Calculated properties

1. CoFe4V (P3m1): PBEsol phonon-limited resistivity at 300 K along the best direction 27.90 μΩ cm, mean spin polarisation of a current that phonons alone scatter -15 %, size of the mean spin polarisation of a current that phonons alone scatter 15 %, largest spin polarisation along any direction of a current that phonons alone scatter 24 %
2. N2YZr2 (Immm): r2SCAN phonon-limited resistivity at 300 K along the best direction 28.34 μΩ cm
3. La3Pd4Ge4 (Immm): r2SCAN phonon-limited resistivity at 300 K along the best direction 62.97 μΩ cm
4. MnNi6Zn (Fm-3m): PBEsol phonon-limited resistivity at 300 K along the best direction 8.57 μΩ cm, mean spin polarisation of a current that phonons alone scatter 31 %, size of the mean spin polarisation of a current that phonons alone scatter 31 %, largest spin polarisation along any direction of a current that phonons alone scatter 31 %
5. As2CaZr (R-3m): PBEsol phonon-limited resistivity at 300 K along the best direction 27.24 μΩ cm, ratio of the highest to the lowest resistivity by direction 1.34, phonon-limited resistivity at 77 K by Ziman's formula 4.04 μΩ cm, rise of the phonon-limited resistivity with temperature at 300 K 0.369 % per K, Drude lifetime of the electrons at 300 K 20.6 fs, plasma energy in PBEsol 2.83 eV
6. Si5Ta6 (Ibam): r2SCAN phonon-limited resistivity at 300 K along the best direction 69.05 μΩ cm
7. CaPd2Sc (P4/mmm): PBEsol phonon-limited resistivity at 300 K along the best direction 8.53 μΩ cm, ratio of the highest to the lowest resistivity by direction 1.04, phonon-limited resistivity at 77 K by Ziman's formula 1.71 μΩ cm, rise of the phonon-limited resistivity with temperature at 300 K 0.350 % per K, Drude lifetime of the electrons at 300 K 18.3 fs, plasma energy in PBEsol 5.53 eV
8. Ca2Pd2In (C2/c): PBEsol phonon-limited resistivity at 300 K along the best direction 12.52 μΩ cm, ratio of the highest to the lowest resistivity by direction 2.43, phonon-limited resistivity at 77 K by Ziman's formula 3.86 μΩ cm, rise of the phonon-limited resistivity with temperature at 300 K 0.350 % per K, Drude lifetime of the electrons at 300 K 27.6 fs, plasma energy in PBEsol 2.96 eV